Computed values

At the DFT-PBEsol level, a (100) TiO2/GeO2 SL (anatase) (2 and 2 cation planes in turn, stress-free, space group Pmna) (remark: not checked against measurements) shows a lowest zone-center optical phonon (48-atom cell, no LO-TO splitting) of 72 cm-1 and a highest zone-center optical phonon (48-atom cell, no LO-TO splitting) of 822 cm-1.
At the DFT-PBEsol level, anatase TiO2 with 3 V for Ti and 1 Li for Ti in 16 formula units (lowest arrangement found, stress-free, space group P1) (remark: not checked against measurements) shows a lowest zone-center optical phonon (48-atom cell, no LO-TO splitting) of 56 cm-1 and a highest zone-center optical phonon (48-atom cell, no LO-TO splitting) of 993 cm-1.
According to DFT-PBEsol, the 8-formula-unit SrTiO3 perovskite supercell with 2 Nd substituted for Sr and 2 Al for Ti (one special quasirandom structure, stress-free, monoclinic Cm) (remark: not checked against measurements) has a lowest zone-center optical phonon (40-atom cell, no LO-TO splitting) of 51 cm-1 and a highest zone-center optical phonon (40-atom cell, no LO-TO splitting) of 808 cm-1.